First-principles data

According to transition-state theory on r²SCAN+rVV10, one CO2 molecule in amorphous SiO2 (at one cell's bottleneck, in a ring of 8 Si and 8 O atoms, centred 2.31 Å from the nearest atom of the undisturbed glass, closest contact C to O 2.62 Å) (remark: not checked against measurements; a learned potential made the glass; uncertain by an order of magnitude or more; a real film may be far more permeable) has a log10 P at 200 °C for that cell (dilute-gas permeability P in mol/(m·s·Pa)) of -23.8, a log10 P at 400 °C for that cell (dilute-gas permeability P in mol/(m·s·Pa)) of -21.4 and a log10 P at 900 °C for that cell (dilute-gas permeability P in mol/(m·s·Pa)) of -18.9.